a free-standing (011) film of 8 cation layers cut from monoclinic (P21/c) ZrO2, with 3 NH3 taken up on each face per 38 Å² cell by r²SCAN+rVV10 (remark: not checked against measurements) → mean Bader charge of the cations in cation layer 1, counted inward from the surface and averaged over the two faces 2.65 e, mean Bader charge of the cations in cation layer 2, counted inward from the surface and averaged over the two faces 2.67 e, mean Bader charge of the cations in cation layer 3, counted inward from the surface and averaged over the two faces 2.67 e, mean Bader charge of the cations in cation layer 4, counted inward from the surface and averaged over the two faces 2.67 e
free-standing Hf₀.₅Zr₀.₅O₂ slab (parent phase: monoclinic P21/c, orientation: (010), cation layers: 12), Hf planes alternating with Zr planes, no capping or adsorbates by r²SCAN+rVV10 (remark: not checked against measurements) → cation Bader charge averaged over cation layer 1 (layer 1 at the face with the higher vacuum level) 2.61 e, cation Bader charge averaged over cation layer 2 (layer 1 at the face with the higher vacuum level) 2.65 e, cation Bader charge averaged over cation layer 3 (layer 1 at the face with the higher vacuum level) 2.66 e, cation Bader charge averaged over cation layer 4 (layer 1 at the face with the higher vacuum level) 2.66 e, cation Bader charge averaged over cation layer 5 (layer 1 at the face with the higher vacuum level) 2.66 e, cation Bader charge averaged over cation layer 6 (layer 1 at the face with the higher vacuum level) 2.66 e
substrate-free HfO₂ film 8 cation layers thick, cut parallel to the (001) plane of the non-polar Pbcn crystal, hkl relative to a 4.9 Å × 5.7 Å × 5.2 Å cell, unpassivated by r²SCAN+rVV10 (remark: not checked against measurements) → mean Bader charge of the cations in cation layer 1, counted inward from the surface and averaged over the two faces 2.59 e, mean Bader charge of the cations in cation layer 2, counted inward from the surface and averaged over the two faces 2.66 e, mean Bader charge of the cations in cation layer 3, counted inward from the surface and averaged over the two faces 2.67 e, mean Bader charge of the cations in cation layer 4, counted inward from the surface and averaged over the two faces 2.67 e
unsupported 8-cation-layer slab model of the (110) surface of cubic fluorite CeO₂ (Fm-3m), surface loading of 1 NH₃ for every 42 Å² of each face by r²SCAN+rVV10 (remark: not checked against measurements) → mean Bader charge of the cations in cation layer 1, counted inward from the surface and averaged over the two faces 2.32 e, mean Bader charge of the cations in cation layer 2, counted inward from the surface and averaged over the two faces 2.38 e, mean Bader charge of the cations in cation layer 3, counted inward from the surface and averaged over the two faces 2.38 e, mean Bader charge of the cations in cation layer 4, counted inward from the surface and averaged over the two faces 2.38 e